Calculated properties

formula  symmetry  case  method  remark  result
ordered Hf0.5Zr0.5O2  Pc, no. 7  complex formed by a gallium dopant on a hafnium site and a titanium dopant on a hafnium site (Ga_Hf–Ti_Hf), atomically ordered alloy, global-minimum geometry for each charge state q  HSE06  the pair may not be bound; its two charges lie on unlike sites or axes; not checked against measurements  transition level above valence band (-1/-2) 3.98 eV; pressure coefficient of the transition level's height above the valence band (-1/-2) 14 meV/GPa; pressure coefficient of the transition level's depth below the conduction band (-1/-2) -3 meV/GPa
monoclinic hafnium dioxide  -  oxygen divacancy (V_O–V_O), 4-fold Hf-coordinated O site (mean distance 2.20 Å) and 4-fold Hf-coordinated O site (mean distance 2.20 Å), total magnetic moment 0 μB for q = -2 and 1 μB for q = -3  HISS  the spin is unsure; this method missed its lab check  transition level above valence band (-2/-3) 6.37 eV; transition level below conduction band (-2/-3) 0.20 eV
4% biaxially tensile-strained free-standing ML 2H-WSe2 containing one F_Se defect  -  -  rev-vdW-DF2  such values missed their lab check  transition level above valence band (+1/0) 0.49 eV; transition level below conduction band (+1/0) 0.60 eV; transition level relative to the vacuum level (+1/0) -4.93 eV
magnesium monoxide (MgO)  -  complex formed by a gallium dopant on a magnesium site and hydrogen in an interstitial position (Ga_Mg–H_i), most stable configuration of each charge state  r²SCAN  not checked against measurements  transition level above valence band (0/-2) 5.46 eV; pressure coefficient of the transition level's height above the valence band (0/-2) 44 meV/GPa; pressure coefficient of the transition level's depth below the conduction band (0/-2) 18 meV/GPa
K_ad on free-standing ML GaSe  -  -  HSE06  depends on the cell's size; such values missed their lab check  transition level above valence band (0/-1) 2.53 eV; transition level below conduction band (0/-1) 0.31 eV; transition level relative to the vacuum level (0/-1) -3.78 eV
α-aluminium oxide  -  sodium dopant on an aluminum site (Na_Al), total magnetic moment 3 μB for q = +1 and 2 μB for q = 0  r²SCAN  the spin is unsure; this method missed its lab check  transition level above valence band (+1/0) 0.22 eV; transition level below conduction band (+1/0) 6.93 eV
4H-carborundum  -  complex formed by a boron dopant on a silicon site and a carbon interstitial (B_Si–C_i), most stable configuration of each charge state  HSE06  its two charges lie on unlike sites or axes; not checked against measurements  transition level above valence band (0/-1) 2.68 eV; pressure coefficient of the transition level's height above the valence band (0/-1) -5 meV/GPa; pressure coefficient of the transition level's depth below the conduction band (0/-1) 7 meV/GPa
magnesium aluminium oxide spinel  Fd-3m, no. 227  carbon dopant on an oxygen site (C_O)  HSE06  an unsure finite-size correction; the host's gap may be too narrow  transition level above valence band (+6/+4) 1.30 eV; transition level below conduction band (+6/+4) 5.89 eV
bixbyite yttrium(III) oxide  -  bismuth dopant on an yttrium site (Bi_Y), on Y bonded to 6 O at 2.28 Å on average, magnetization 0 μB per cell at charge +2 and 1 μB per cell at charge +1  HSE06  one charge is never the lowest (negative U)  transition level above valence band (+2/+1) 1.94 eV; transition level below conduction band (+2/+1) 3.72 eV
MgZnO2  Pmc21  interstitial Ar, an ordered alloy  DD-RSH-CAM  the carriers may be the host's own; a lower state may be missing; the guest may have taken a host atom's site; the host's gap may be too wide; this method missed its lab check  transition level above valence band (+2/0) 2.67 eV; transition level below conduction band (+2/0) 3.06 eV
IGZO (ZnInGaO4)  R3m, no. 160  platinum in an interstitial position (Pt_i)  DD-RSH-CAM  a lower state may be missing; spin-orbit coupling matters here, and is left out; less sure for a partly filled d or f shell; the host's gap may be too wide; this method missed its lab check  transition level above valence band (+2/0) 3.62 eV; transition level below conduction band (+2/0) 0.87 eV
zirconium(IV) silicate (ZrSiO4)  I4_1/amd, no. 141  phosphorus dopant on a silicon site (P_Si), total magnetic moment 0 μB for q = +1 and 1 μB for q = 0  HISS  one charge is never the lowest (negative U); this method missed its lab check  transition level above valence band (+1/0) 6.54 eV; transition level below conduction band (+1/0) 0.88 eV
cubic strontium titanium oxide  Pm-3m, no. 221  vanadium dopant on a strontium site  DD-RSH-CAM  less sure for a partly filled d or f shell; this method missed its lab check  transition level above valence band (0/-1) 3.80 eV; transition level below conduction band (0/-1) 0.46 eV
Ti atom dissolved interstitially in amorphous Si3N4  -  averaged over the lowest-energy site in each cell  HSE06 on r2SCAN geometries  not checked against measurements; a learned potential made the glass; the guest binds to a flaw of the glass in some cells; inside a band  transition level above valence band (+4/+3) -0.13 eV
α-quartz GeO2  P3121  Cu on Ge's site  DD-RSH-CAM  less sure for a partly filled d or f shell; the host's gap may be too wide; this method missed its lab check  transition level above valence band (0/-1) 4.15 eV; transition level below conduction band (0/-1) 4.23 eV; transition level above valence band (-1/-2) 5.34 eV; transition level below conduction band (-1/-2) 3.03 eV
hafnium(IV) silicate (HfSiO4)  I4_1/amd, no. 141  nitrogen dopant on an oxygen site (N_O), total magnetic moment 1 μB for q = +2 and 0 μB for q = +1, metastable configuration at q = +1  r²SCAN  one charge is never the lowest (negative U); the same atoms are lower as another defect; this method missed its lab check  transition level above valence band (+2/+1) 0.64 eV; transition level below conduction band (+2/+1) 5.35 eV
BiSbTe3  P2/m, no. 10  tungsten in an interstitial position (W_i), ordered alloy  DD-RSH-CAM  an unsure finite-size correction; a lower state may be missing; spin-orbit coupling matters here, and is left out; less sure for a partly filled d or f shell; this method missed its lab check  transition level above valence band (+3/+2) 0.33 eV; transition level below conduction band (+3/+2) 0.14 eV; transition level above valence band (+2/0) 0.38 eV; transition level below conduction band (+2/0) 0.09 eV
wurtzite AlN  P63mc  Ca on Al's site next to interstitial H, in its lowest form at each charge  DD-r2SCAN  not checked against measurements  transition level above valence band (+1/0) 1.04 eV; pressure coefficient of the transition level's height above the valence band (+1/0) -1 meV/GPa; pressure coefficient of the transition level's depth below the conduction band (+1/0) 45 meV/GPa
F on S's site beside a vacancy of S across the layer in free-standing monolayer 2H-WS2  -  -  r2SCAN+rVV10 + spin-orbit coupling  the same atoms are lower as another defect; such values missed their lab check  transition level above valence band (+1/0) 0.54 eV; transition level below conduction band (+1/0) 1.17 eV; transition level relative to the vacuum level (+1/0) -5.19 eV; transition level above valence band (0/-1) 1.62 eV; transition level below conduction band (0/-1) 0.09 eV; transition level relative to the vacuum level (0/-1) -4.10 eV
Al7BN8  Cm, no. 8  nickel in an interstitial position (Ni_i), ordered alloy  HSE06  a lower state may be missing; less sure for a partly filled d or f shell; a charge may not be stable; the carriers may be the host's own; the host's gap may be too narrow; this method missed its lab check  transition level above valence band (0/-2) 4.77 eV; transition level below conduction band (0/-2) 0.27 eV
ceria (CeO2)  Fm-3m  interstitial P  r2SCAN with HSE06 band edges  a lower state may be missing; r2SCAN misplaces the host's 4f levels; an unsure finite-size correction; the host's gap may be too narrow  transition level above valence band (+5/+1) 2.74 eV; transition level below conduction band (+5/+1) 0.89 eV